crystal; symmetry; system; functional; remark; result; experiment
K2MgS4Sn; I-42m, No. 121; -; GGA-PBEsol; -; "lowest ω_opt(Γ) (< 0 if imaginary) 85.14 cm^-1; mean electronic dielectric constant ε∞ 4.720; mean long-wavelength refractive index 2.172; signed birefringence (nε − nω) 0.164"; -
CoCs2FS2; P-3m1, No. 164; +0.75% [0001] uniaxial strain; r2SCAN meta-GGA; -; "a 3.668 Å; lattice constant c 11.43 Å; mass per unit volume 5.084 g/cc; average nearest-neighbour interatomic distance 2.641 Å; shortest F nearest-neighbour distance 2.906 Å; maximum first-shell F–neighbour separation r_max 2.906 Å"; -
chalcopyrite N2SiZn; -; (001) plane strained biaxially by -1.2%; GGA-PBEsol; -; "mean long-wavelength refractive index 2.282; signed birefringence (nε − nω) -0.024"; N2SiZn (Pna21): refractive index = 2.205 (film, at 676.4 nm, along c, TE max guided mode, assumed to be n_z)
BaMnO6W; P312, No. 149; -1% [11-20] uniaxial strain; HSEsol; -; calculated energy gap 3.6 eV; -
SrCa4CdS6; C2/m; -; HISS+SOC; -; average volume per atom 23 A^3/atom; -
C2HfSi; Pmc2_1, No. 26; (001) plane strained biaxially by -3.6%; HSE06 hybrid DFT; -; average volume per atom 12 A^3/atom; -
Au2CuFrS2; C2/m, No. 12; -; HISS; -; calculated direct gap Eg,dir 3.034 eV; -
In2N3Sc; Imm2, No. 44; -; mTASK; -; harmonic mean of the directional hole effective masses 1.005 mₑ; -
CsSnBr3; I4/mcm; -; r2SCAN meta-GGA; -; lowest ω_opt(Γ) (< 0 if imaginary) -43.21 cm^-1; -
BeGe2PSb3Zn; P1, No. 1; at the lattice parameters of BeZnSi2Sb3P; r2SCAN meta-GGA; -; calculated direct gap Eg,dir 0.676 eV; -
Hf2NSi; Immm, No. 71; -; GGA-PBEsol; -; "mass per unit volume 11.12 g/cc; average nearest-neighbour interatomic distance 2.054 Å; a 3.244 Å; unit-cell parameter b 3.751 Å; lattice constant c 9.793 Å; average nearest-neighbor distance at the 2-coordinate Si site 1.875 Å"; -
RbBaSrO6Br; R3m; -; HSE06 hybrid DFT; -; calculated energy gap 2.8 eV; -
PtSe2; Pnnm, No. 58; -; HSE06 hybrid DFT; -; electronic density of states near the Fermi level (within about 0.2 eV) 0.355 states/eV per atom; -
KLiSe2Zn; I-4m2, No. 119; -; r2SCAN+D3(BJ); doubtful: it includes the strain energy of another functional's geometry; formation enthalpy -1.3 eV/atom; -
rock-salt SnSe; Fm-3m; -3% uniaxial strain along [111]; DFT-LDA; -; lowest ω_opt(Γ) (< 0 if imaginary) 41.34 cm^-1; -
AsBCa3O3; P6_3/mmc, No. 194; -; MACE-MPA-0 (machine-learned potential); -; average volume per atom 17 A^3/atom; -